{"formula": "Mn-doped m-Hf0.5Zr0.5O2 (P21/c), 3.12 cat% Mn, with 1.56% compensating O vacancies", "case": "stress-free, Zr16Hf15MnO63 SQS supercell, one configuration", "xc": "HSE06 on r2SCAN+rVV10 geometries", "remark": "not checked against measurements", "energy difference from the polar Pca2_1 phase, E − E(Pca2_1) [meV per formula unit]": -65.0}
{"formula": "monoclinic Hf0.5Zr0.5O2 (P21/c) alloyed with Ga and Nb at 12.5% and 12.5% of the metal sites, respectively", "case": "stress-free, Hf12Zr12Ga4Nb4O64 SQS supercell, one configuration", "xc": "r2SCAN+rVV10", "remark": "not checked against measurements", "energy difference from the polar Pca2_1 phase, E − E(Pca2_1) [meV per formula unit]": -39.0}
{"formula": "(Al, F)-codoped HfO2 in the antipolar Pbca structure (3.12% cation and 1.56% anion substitution, respectively)", "case": "stress-free, Hf31AlO63F SQS supercell, one configuration", "xc": "r2SCAN+rVV10", "remark": "not checked against measurements", "energy difference from the polar Pca2_1 phase, E − E(Pca2_1) [meV per formula unit]": -10.0}
{"formula": "carbon-doped Hf0.5Zr0.5O2, monoclinic P21/c polymorph, 6.25% cation-site doping", "case": "stress-free, Hf15Zr15C2O64 SQS supercell, one configuration", "xc": "HSE06 on r2SCAN+rVV10 geometries", "remark": "not checked against measurements", "energy difference from the polar Pca2_1 phase, E − E(Pca2_1) [meV per formula unit]": -72.7}
{"formula": "cerium-doped HfO2, monoclinic P21/c polymorph, 12.5% cation-site doping", "case": "stress-free, Hf28Ce4O64 SQS supercell, one configuration", "xc": "LDA", "remark": "not checked against measurements", "energy difference from the polar Pca2_1 phase, E − E(Pca2_1) [meV per formula unit]": -17.9}
{"formula": "Bi-doped m-Hf0.5Zr0.5O2 (P21/c), 18.8 cat% Bi, with 4.69% compensating O vacancies", "case": "stress-free, Hf13Zr13Bi6O61 SQS supercell, one configuration", "xc": "GGA-PBEsol", "remark": "not checked against measurements", "energy difference from the polar Pca2_1 phase, E − E(Pca2_1) [meV per formula unit]": 7.6}
{"formula": "antipolar orthorhombic (Pbca) Hf0.5Zr0.5O2 with Ti on 25% of the cation sites", "case": "stress-free, one quasi-random Hf12Zr12Ti8O64 cell", "xc": "GGA-PBEsol", "remark": "not checked against measurements", "energy difference from the polar Pca2_1 phase, E − E(Pca2_1) [meV per formula unit]": -5.8}
{"formula": "antipolar orthorhombic (Pbca) HfO2 with Al on 12.5% of the cation sites and compensating vacancies on 3.12% of the O sites, with the dopants filling adjacent cation planes in turn, normal to the polar phase's c axis", "case": "variable-cell relaxation to zero stress, Hf28Al4O62 supercell", "xc": "LDA", "remark": "not checked against measurements", "energy difference from the polar Pca2_1 phase, E − E(Pca2_1) [meV per formula unit]": 8.1}
{"formula": "HfO2, tetragonal, S.G. P42/nmc, cation sites 6.25% Y and 6.25% Nb", "case": "stress-free, Hf28Y2Nb2O64 SQS supercell, one configuration", "xc": "HSE06 on r2SCAN+rVV10 geometries", "remark": "the same calculation in r2SCAN+rVV10 missed its lab check", "energy difference from the polar Pca2_1 phase, E − E(Pca2_1) [meV per formula unit]": 45.0}
{"formula": "HfO2 in the orthorhombic Pbcn structure with 3.12% Lu and 3.12% Nb substitution on the cation sublattice", "case": "stress-free, Hf30LuNbO64 SQS supercell, one configuration", "xc": "HSE06 on r2SCAN+rVV10 geometries", "remark": "not checked against measurements", "energy difference from the polar Pca2_1 phase, E − E(Pca2_1) [meV per formula unit]": -6.6}
{"formula": "monoclinic (P21/c) Hf0.5Zr0.5O2 with Co on 3.12% of the cation sites and compensating vacancies on 1.56% of the O sites", "case": "stress-free, one quasi-random Zr16Hf15CoO63 cell", "xc": "HSE06 on r2SCAN+rVV10 geometries", "remark": "not checked against measurements", "energy difference from the polar Pca2_1 phase, E − E(Pca2_1) [meV per formula unit]": -66.4}
{"formula": "C-doped tetragonal ZrO2 (P42/nmc) with 6.25% of the cation sites substituted", "case": "stress-free, Zr30C2O64 SQS supercell, one configuration", "xc": "r²SCAN", "remark": "the same calculation in r2SCAN+rVV10 missed its lab check; the tetragonal cell is distorted, and is tetragonal only on average", "energy difference from the polar Pca2_1 phase, E − E(Pca2_1) [meV per formula unit]": 9.6}